According to r2SCAN+U+rVV10, TaVO5 in P2/c has a bulk modulus of 139 GPa.

According to r2SCAN+rVV10, MgBeTe2 in Pca21 has a bulk modulus of 48 GPa.

According to DFT (r2SCAN), monoclinic Dy4 Ge6 Mg7 in No. 12 has a bulk modulus of 67 GPa.

At the DFT (r2SCAN) level, Ni6Cu3InGa2 in P-3m1 shows a bulk modulus of 173 GPa.

According to DFT-PBEsol, orthorhombic barium digermanide (BaGe$_2$) in No. 62 has a bulk modulus of 33 GPa.

At the DFT (r2SCAN) level, rhombohedral Lu1 Mo1 O12 P3 in No. 161 shows a bulk modulus of 87 GPa.

At the r2SCAN+rVV10 level, trigonal Ca1 F6 Sr2 in No. 151 shows a bulk modulus of 82 GPa.

According to DFT (r2SCAN), orthorhombic In1 Pb3 Rh2 in No. 42 has a bulk modulus of 93 GPa.

According to DFT (r2SCAN), monoclinic Er2 K3 Rh1 S6 in No. 12 has a bulk modulus of 53 GPa.

According to r2SCAN+rVV10, rhombohedral Ga6 Hf1 In1 Ni6 in No. 166 has a bulk modulus of 146 GPa.

According to r2SCAN+U, hematite (ferric oxide) has a bulk modulus of 215 GPa. When it is measured, the bulk modulus is 227 GPa.

At the DFT (r2SCAN) level, orthorhombic H2 O6 V2 Zn1 in No. 62 shows a bulk modulus of 102 GPa.